formula & method & shortest Ir–Ir interatomic distance [Å] \\
\hline
Σ3 (110) twist grain boundary in fcc Ir & r2SCAN meta-GGA & 2.56 \\